DFT results

- Sn8CuAu (space group No. 21), (010)-oriented surface, 11.8 Å thick: RPBE work function 3.76 eV
- ScSb3Se2Te4, neutral Sb vacancy (site 3 of 3) in a sheet, 20 atoms/cell: GGA-PBE (remark: doubtful) work function 5.00 eV